FeNi5Pd2 [C2/m, No. 12] by HSE => calculated energy band gap 0.00 eV
Ru8V [I4/mmm, No. 139] by HSE03 => calculated energy band gap 0.00 eV
CsO4OsRb [I-4, No. 82] by HSEsol+SOC => calculated energy band gap 2.59 eV
HgPb2Sr4 [R-3m, No. 166], (0001) slab, 9.2 Å film by HSE => calculated energy band gap 0.45 eV